Computed values

We ran r²SCAN+rVV10 on the reaction Cu(CO)* + 2 Cl* → Cu vacancy + CuCl2(CO)(g) at a top Cu atom (originally bonded to 4 Cl) on CuCl2(001) (simulation cell with a 1.67 nm² cross-section parallel to the surface) (remark: not checked against measurements; a lower magnetic state may exist; an electron also moves, which the equation doesn't show; its electronic state is in doubt) and found that its desorption energy (E_des) of the etch product is 2.18 eV.
When an H atom (of a hydroxyl; nearest O at 0.993 and 1.71 Å; its O has Zn at 1.97 Å (which has 4 O), Zn at 2.10 Å (5 O), In at 2.18 Å (6 O)) at interstitial H (charge -1; as a hydroxyl; nearest metals Zn at 2.4 Å, Zn at 2.5 Å, Zn at 2.6 Å, In at 2.6 Å and Ga at 2.8 Å) in amorphous-phase InGaZnO4 is calculated with r2SCAN (remark: such values missed their lab check, which had only other elements; a learned potential made the glass; it may ionize in a larger cell; metals trap two of the electrons, and in HSE06 such forms are almost never as stable as charge +1), the ²H NMR quadrupolar coupling parameter C_Q is 0.207 MHz and the η (EFG) is 0.02.
When wurtzite-structure AlN containing 16.7 at.% magnesium and 16.7 at.% silicon relative to total cations ((0001) film, biaxial strain ε = +3%, one quasi-random cation arrangement in an Al32Mg8Si8N48 cell) is calculated with r²SCAN+rVV10 (remark: this method missed its lab check), the electromechanical coupling coefficient k_t² is 15.8 %.
When a bilayer of MoSSe (Se-Mo-S from the bottom) on MoSSe (S-Mo-Se from the bottom) sliding from AbA BcB to AbA CaC stacking (anion positions in capital letters, lowest atomic plane first) is calculated with r²SCAN+rVV10 (remark: not checked against measurements), the energy barrier per unit area for interlayer sliding is 1.458 meV/Å^2, the ideal interlayer shear strength is 393 MPa, the C11 component of the monolayer's 2D stiffness tensor is 132.2 N/m and the C12 component of the monolayer's 2D stiffness tensor is 31.5 N/m.
When the Zr_Al defect in α-Al2O3 (R-3c) (charge -1, spin 1, about C3 symmetry, nucleus: Zr with 6 O at 2.12 to 2.23 Å, part of the defect and with the most spin) is calculated with HSE06, the net unpaired spin inside the atomic Voronoi polyhedron is 1.324 electrons, the s-orbital spin population in the atom's PAW sphere is 0.096 electrons, the integrated p spin density inside the atomic PAW sphere is -0.003 electrons, the d-orbital spin population in the atom's PAW sphere is 1.006 electrons and the f-projected spin magnetization within the atom's PAW sphere is 0.001 electrons.
When the reaction CH2C(C)CC(CH)CH2* + O* → CH2C(C)CC(CH)CH* + OH* on Ru(10-15) is calculated with RPBE//rev-vdW-DF2 (remark: not checked against measurements), the surface reaction energy ΔE, each adsorbate in its own cell is 0.83 eV.
When the reaction Al(CH3CH(CH2)CH3)F2* → AlF2* + CH3CH(CH2)CH3* on Al-terminated Al3Ti(110) is calculated with rev-vdW-DF2 (remark: this method puts whole depositions too far uphill), the surface reaction energy ΔE, each adsorbate in its own cell is 0.54 eV.
We ran r2SCAN on titanium-doped Hf0.5Zr0.5O2, monoclinic P21/c polymorph, 12.5% cation-site doping (in-plane lattice fixed to the polar phase's (001) plane at +2% biaxial strain, most stable orientation of this phase, one Hf14Zr14Ti4O64 special quasirandom structure) (remark: not checked against measurements) and found that its min(a_pc, b_pc, c_pc) is 5.103 Å, its intermediate edge length of the pseudocubic cell is 5.109 Å and its largest of the three pseudocubic cell lengths is 5.371 Å.